DFT results

Compound	Symmetry	Case	Method	Remark	Result
Sr2AuSb	Fm-3m	-	DFT-PBEsol	-	Voigt–Reuss–Hill shear modulus 25.51 GPa; E_VRH 63.90 GPa; elastic tensor component C11 86.31 GPa; elastic tensor component C12 21.37 GPa; elastic tensor component C44 21.69 GPa
In2Ga2NSb3	P3m1	+3.6% shear strain between [11-20] and [0001]	PBEsol+D3(BJ)	-	density of states within about 0.2 eV of the Fermi energy 0.188 states/eV per atom
TaAs	No. 109	+1% uniaxial strain along [001]	SOGGA11	-	strain energy 0.950 meV atom⁻¹; uniaxial stress (tension positive) 1.778 GPa
SrSnS2	P21/m	-	DFT-PBEsol	-	average volume per atom 25.6 Å^3/atom
LuScInF7	No. 38	-	DFT-PBEsol	doubtful: the cell and its end members may not have kept one structure	ΔH_mix relative to Sc2InF7 (Cmmm) and Lu2InF7 (Cmmm) 7.965 meV atom⁻¹
Li2GeMoN4	No. 82	-	GLLB-SC	-	theoretical min. direct gap 3.102 eV
Ta2NbCN2	Pm	-	r2SCAN+SOC	-	average volume per atom 11.7 Å^3/atom
Li2BeGeSe4	No. 82	-	DFT (LDA)	-	conduction-band effective mass 0.68 m0
Zn6PbS6Se	R3m	-	PET-OMat-S (machine-learned potential)	-	ΔH_f -0.71 eV per atom
Be2Ge2P3Sb	C2	-	DFT-HSE06	-	theoretical bandgap energy 1.04 eV
SrAuCuSi2	No. 119	-1.6% uniaxial strain along [001]	optB88-vdW	-	average volume per atom 18.9 Å^3/atom
Ca3N2	P-3m1	-1.2% biaxial strain in the (10-10) plane	DFT-PBEsol	-	strain energy 0.700 meV atom⁻¹; direction-averaged in-plane stress σ_ip (positive for tension) -0.538 GPa
YSc2GaN4	No. 6	-	QSGW	-	theoretical min. direct gap 3.236 eV
TiWPtAl3	Amm2	-1% uniaxial strain along [010]	DFT-r2SCAN	-	lowest Γ-point phonon frequency excluding acoustic modes (imaginary reported as negative) 112.1 1/cm
InGa3NAs3	No. 6	+2% biaxial strain in the (010) plane	DFT-HSE06	-	theoretical bandgap energy 0.00 eV
Hf2CB	No. 141	on the lattice of Hf2CN	DFT (LDA)	-	theoretical bandgap energy 0.00 eV